* Ti10Ga3As3 (P-62m), niobium substituting for titanium (Nb(Ti)) (next to 2 As, 3 Ga and 10 Ti), 1/20 substitution: DFT-PBEsol electronic density of states near the Fermi level (within about 0.4 eV) 0.781 states/eV per atom
* CaPtSn (P31m): DFT (LDA) electronic density of states near the Fermi level (within about 0.4 eV) 0.492 states/eV per atom
* La2Zn3Al6 (P31m), lutetium substituting for lanthanum (Lu(La)), 1/6 substitution: r2SCAN+SOC electronic density of states near the Fermi level (within about 0.4 eV) 0.261 states/eV per atom
* BaMgAu2Ga (I-4m2), neutral magnesium-on-gold antisite defect (Mg(Au)), supercell of 25 atoms: DFT-PBEsol electronic density of states near the Fermi level (within about 0.4 eV) 0.554 states/eV per atom
* Ir3PtAl4 (P4/mmm), neutral Al vacancy (13-fold site), 32-atom cell: TPSS electronic density of states near the Fermi level (within about 0.4 eV) 0.253 states/eV per atom
* CaPd2Sb (Pnma): DFT (LDA) electronic density of states near the Fermi level (within about 0.4 eV) 0.335 states/eV per atom
* MgAu6Zn5 (C2/m), neutral zinc vacancy defect (v(Zn)) (site 2 of 3), supercell of 24 atoms: BEEF-vdW (remark: doubtful) electronic density of states near the Fermi level (within about 0.4 eV) 0.250 states/eV per atom
* MnFe2Co3Ni6 (P2/m): DFT-PBEsol electronic density of states near the Fermi level (within about 0.4 eV) 1.042 states/eV per atom, spin polarization near the Fermi level -11.39 %, max. atomic spin moment ms 2.748 μB
* CaYPt4Sn2 (P-6m2), neutral Sn vacancy, 32-atom cell: mBEEF electronic density of states near the Fermi level (within about 0.4 eV) 0.466 states/eV per atom
* Mn2Ni5Ge (Pbam): DFT (LDA) electronic density of states near the Fermi level (within about 0.4 eV) 0.681 states/eV per atom, spin polarization near the Fermi level -17.48 %, max. atomic spin moment ms 3.264 μB
* Co2PtNi (P4/mmm), neutral O interstitial, 32-atom cell: DFT-PBEsol electronic density of states near the Fermi level (within about 0.4 eV) 1.105 states/eV per atom, spin polarization near the Fermi level -59.60 %, total spin magnetic moment of the cell 38.06 μB, max. atomic spin moment ms 1.823 μB
* SrAg3Ga2 (P6/mmm): DFT-HSE06 electronic density of states near the Fermi level (within about 0.4 eV) 0.389 states/eV per atom